DFT results

Task: estimate the DFT-r2SCAN result for HfTi2N [C2221].
Answer: mean surface energy of the equilibrium shape 2.365 J/m², share of the equilibrium shape on its main form of face 40 %, flatness of the equilibrium shape 1.03, elongation of the equilibrium shape 1.09, sphericity of the equilibrium shape 0.96 and formation energy of a 5 nm particle -0.796 eV per atom

Q: What does DFT-r2SCAN give for Sc3TcGa2 [P-3m1]?
A: The mean surface energy of the equilibrium shape is 1.79 J/m², the share of the equilibrium shape on its main form of face is 19 %, the flatness of the equilibrium shape is 1.01, the elongation of the equilibrium shape is 1, the sphericity of the equilibrium shape is 0.97 and the formation energy of a 5 nm particle is -0.381 eV per atom.

Task: estimate the DFT-r2SCAN result for Pt₃Ba₂ [No. 166].
Answer: mean surface energy of the equilibrium shape 0.396 J/m², share of the equilibrium shape on its main form of face 51 %, flatness of the equilibrium shape 2.12, elongation of the equilibrium shape 1 and formation energy of a 5 nm particle -0.674 eV per atom

Task: estimate the r2SCAN+rVV10 result for CuAg₂SbSe₄ [No. 82].
Answer: mean surface energy of the equilibrium shape 0.42 J/m², share of the equilibrium shape on its main form of face 55 %, flatness of the equilibrium shape 1, elongation of the equilibrium shape 1.11, sphericity of the equilibrium shape 0.952 and formation energy of a 5 nm particle -0.071 eV per atom

Task: estimate the DFT-r2SCAN result for AlYC [No. 63].
Answer: mean surface energy of the equilibrium shape 1.04 J/m², share of the equilibrium shape on its main form of face 74 %, flatness of the equilibrium shape 1.049, elongation of the equilibrium shape 1.43, sphericity of the equilibrium shape 0.87 and formation energy of a 5 nm particle -0.167 eV per atom

Task: estimate the r2SCAN+rVV10 result for Sc5Hf5Ge6 [Amm2].
Answer: mean surface energy of the equilibrium shape 1.92 J/m², flatness of the equilibrium shape 1.055, elongation of the equilibrium shape 1.03, sphericity of the equilibrium shape 0.96 and formation energy of a 5 nm particle -0.532 eV per atom

Q: What does r2SCAN+rVV10 give for BaRh2Zn3 [P6/mmm]?
A: The mean surface energy of the equilibrium shape is 1.215 J/m², the share of the equilibrium shape on its main form of face is 35 %, the flatness of the equilibrium shape is 1, the elongation of the equilibrium shape is 1.11, the sphericity of the equilibrium shape is 0.96 and the formation energy of a 5 nm particle is -0.200 eV per atom.

Q: What does DFT-PBEsol give for Zr₃GeO₈ [No. 121]?
A: The mean surface energy of the equilibrium shape is 1.46 J/m², the share of the equilibrium shape on its main form of face is 36 %, the flatness of the equilibrium shape is 1.12, the elongation of the equilibrium shape is 1, the sphericity of the equilibrium shape is 0.959 and the formation energy of a 5 nm particle is -2.958 eV per atom.

Q: What does DFT-r2SCAN give for Sc4Pd2In5 [Pbam]?
A: The mean surface energy of the equilibrium shape is 1.02 J/m², the share of the equilibrium shape on its main form of face is 21 %, the flatness of the equilibrium shape is 1.147, the elongation of the equilibrium shape is 1.06, the sphericity of the equilibrium shape is 0.94 and the formation energy of a 5 nm particle is -0.469 eV per atom.

Q: What does DFT-r2SCAN give for Rh3Bi2S2 [C2/m]?
A: The mean surface energy of the equilibrium shape is 0.39 J/m², the share of the equilibrium shape on its main form of face is 63 %, the flatness of the equilibrium shape is 3.319, the elongation of the equilibrium shape is 1.15, the sphericity of the equilibrium shape is 0.69 and the formation energy of a 5 nm particle is -0.338 eV per atom.

Q: What does DFT-r2SCAN give for BiScSe3 [Pnma]?
A: The mean surface energy of the equilibrium shape is 0.22 J/m², the share of the equilibrium shape on its main form of face is 60 %, the flatness of the equilibrium shape is 2.87, the elongation of the equilibrium shape is 1.16, the sphericity of the equilibrium shape is 0.73 and the formation energy of a 5 nm particle is -1.122 eV per atom.

Task: estimate the r2SCAN+rVV10 result for NiBi₂O₆ [No. 150] (remark: with most of the surface rearranged).
Answer: mean surface energy of the equilibrium shape 1.04 J/m², flatness of the equilibrium shape 1, elongation of the equilibrium shape 1.025, sphericity of the equilibrium shape 0.95 and formation energy of a 5 nm particle -0.963 eV per atom

Task: estimate the DFT-r2SCAN result for Ir₅Nb₃ [No. 38].
Answer: mean surface energy of the equilibrium shape 2.64 J/m², flatness of the equilibrium shape 1.02, elongation of the equilibrium shape 1.01, sphericity of the equilibrium shape 0.95 and formation energy of a 5 nm particle -0.264 eV per atom

Task: estimate the r2SCAN+rVV10 result for ordered Mg₀.₂₅Cd₀.₇₅Se [No. 121] (face: (0 0 1)).
Answer: mean surface energy of the equilibrium shape 0.52 J/m², share of the equilibrium shape on its main form of face 63 %, flatness of the equilibrium shape 1.02, elongation of the equilibrium shape 1, sphericity of the equilibrium shape 0.91 and formation energy of a 5 nm particle -0.787 eV per atom

Q: What does DFT-r2SCAN give for In₂Sc₃Te₆ [No. 12]?
A: The mean surface energy of the equilibrium shape is 0.22 J/m², the share of the equilibrium shape on its main form of face is 52 %, the flatness of the equilibrium shape is 2.608, the elongation of the equilibrium shape is 1.04, the sphericity of the equilibrium shape is 0.76 and the formation energy of a 5 nm particle is -1.002 eV per atom.

Task: estimate the r2SCAN+rVV10 result for Mn4FeGa [Immm].
Answer: mean surface energy of the equilibrium shape 2.028 J/m², share of the equilibrium shape on its main form of face 39 %, flatness of the equilibrium shape 1.09, elongation of the equilibrium shape 1.02, sphericity of the equilibrium shape 0.95 and formation energy of a 5 nm particle 0.120 eV per atom

Task: estimate the r2SCAN+rVV10 result for Bi₂Ba₃O [No. 55].
Answer: mean surface energy of the equilibrium shape 0.63 J/m², share of the equilibrium shape on its main form of face 36 %, flatness of the equilibrium shape 1.17, elongation of the equilibrium shape 1.03, sphericity of the equilibrium shape 0.95 and formation energy of a 5 nm particle -1.512 eV per atom

Q: What does DFT-r2SCAN give for IrMoTi₂ [No. 225] (remark: with most of the surface rearranged)?
A: The mean surface energy of the equilibrium shape is 2.68 J/m², the flatness of the equilibrium shape is 1, the elongation of the equilibrium shape is 1, the sphericity of the equilibrium shape is 0.97 and the formation energy of a 5 nm particle is -0.368 eV per atom.

Task: estimate the DFT-r2SCAN result for Mo₄Ti [No. 87] (face: (3 1 2)).
Answer: mean surface energy of the equilibrium shape 2.97 J/m², flatness of the equilibrium shape 1.01, elongation of the equilibrium shape 1, sphericity of the equilibrium shape 0.96, formation energy of a 5 nm particle 0.243 eV per atom and share of the equilibrium shape on {312} 10 %

Task: estimate the r2SCAN+rVV10 result for BaCu3Se3 [C2/m].
Answer: mean surface energy of the equilibrium shape 0.468 J/m², share of the equilibrium shape on its main form of face 31 %, flatness of the equilibrium shape 1.13, elongation of the equilibrium shape 1.09, sphericity of the equilibrium shape 0.92 and formation energy of a 5 nm particle -0.684 eV per atom

Task: estimate the DFT-PBEsol result for NbSi [No. 63].
Answer: mean surface energy of the equilibrium shape 1.65 J/m², share of the equilibrium shape on its main form of face 78 %, flatness of the equilibrium shape 1.06, elongation of the equilibrium shape 1.2, sphericity of the equilibrium shape 0.87 and formation energy of a 5 nm particle -0.428 eV per atom

Task: estimate the r2SCAN+rVV10 result for GaZnBa [No. 187].
Answer: mean surface energy of the equilibrium shape 0.74 J/m², flatness of the equilibrium shape 1, elongation of the equilibrium shape 1, sphericity of the equilibrium shape 0.94 and formation energy of a 5 nm particle -0.198 eV per atom

Q: What does r2SCAN+U+rVV10 give for MnCuCl₃ [No. 62]?
A: The mean surface energy of the equilibrium shape is 0.26 J/m², the share of the equilibrium shape on its main form of face is 27 %, the flatness of the equilibrium shape is 1.32, the elongation of the equilibrium shape is 1.376 and the formation energy of a 5 nm particle is -1.115 eV per atom.

Task: estimate the DFT-PBEsol result for TaTi₄N₄ [No. 87].
Answer: mean surface energy of the equilibrium shape 1.81 J/m², share of the equilibrium shape on its main form of face 65 %, flatness of the equilibrium shape 1.09, elongation of the equilibrium shape 1, sphericity of the equilibrium shape 0.81 and formation energy of a 5 nm particle -1.525 eV per atom